Computed values

According to r²SCAN+rVV10, Ca2Ag3AlSn4 in P-4m2, #115 has a density of states within about 0.4 eV of the Fermi level of 0.203 states/eV per atom. At the r²SCAN+SOC level, Ba3CaMg in Cmcm shows a volume of 52 Å³ per atom.